DFT results

Ca3AlO (Pm-3m) | AM05 (remark: without LO-TO splitting) | highest Γ-point phonon frequency: 276 cm^-1